Q: What does r²SCAN give for BiCuO3 [Pnma, orthorhombic]?
A: The position of the strongest infrared absorption band is 653 cm-1, the intensity of the strongest IR band is 498 km/mol, the sum of IR intensities is 2708 km/mol and the largest ωLO among the polar modes is 704 cm-1.

Task: estimate the HSE06+SOC result for electrons in WTeO6 [R-3].
Answer: peak τ-scaled power factor σS²/τ at 300 K 9.5 ×10¹⁰ W/(m K² s), peak τ-scaled power factor σS²/τ at 600 K 26 ×10¹⁰ W/(m K² s) and peak τ-scaled power factor σS²/τ at 900 K 45 ×10¹⁰ W/(m K² s)

Q: What does r²SCAN+SOC give for conduction-band electrons in C10H16Ag2I4N4 [P-1, triclinic]?
A: The peak τ-scaled power factor σS²/τ at 300 K is 5.1 ×10¹⁰ W/(m K² s), the peak τ-scaled power factor σS²/τ at 600 K is 7.5 ×10¹⁰ W/(m K² s) and the peak τ-scaled power factor σS²/τ at 900 K is 7.9 ×10¹⁰ W/(m K² s).

Task: estimate the r²SCAN+U result for MnPtAsO6 [C2/c, monoclinic].
Answer: square root of the per-axis mean-square displacement (MSD) of Mn at 298 K 0.064 Å, square root of the per-axis mean-square displacement (MSD) of Pt at 298 K 0.053 Å, square root of the per-axis mean-square displacement (MSD) of As at 298 K 0.056 Å and square root of the per-axis mean-square displacement (MSD) of O at 298 K 0.071 Å